With LAK on r2SCAN geometries, we obtain for a Zn atom (bonded to 4 O; 2.47 Å from the defect) at an O vacancy holding two H (charge +2; as one H on metal and a hydroxyl; the missing O was bonded to 2 In and 1 Ga; nearest metals Ga at 1.7 Å, In at 2.0 Å, In at 2.3 Å, In at 3.6 Å and Zn at 4.6 Å) in a-InGaZnO4 at a low density of 4.75 g/cm³ (remark: such values missed their lab check; a learned potential made the glass) an electric quadrupole interaction constant C_Q(⁶⁷Zn) of 30.0 MHz.